[HISS] (101) Ru5SnTi4 surface [P4/mmm], slab thickness = 9.0 Å: density of states within about 0.2 eV of the Fermi level = 0.270 states/eV per atom